formula & functional & remark & reaction threshold energy from thermochemistry at 0 K [eV] \\
\hline
dissociative electron attachment to gas-phase SbO$_2$Br yielding SbO$_2$⁻ + Br & B2GP-PLYP-D3(BJ)//ωB97X-D3(BJ) & not checked against measurements & -1.49 \\
the gas-phase dissociative electron attachment e⁻ + ZnEt(vinyl) → ZnEt⁻ + C2H3 & ωB97M-V//ωB97X-D3(BJ) & not checked against measurements & 2.64 \\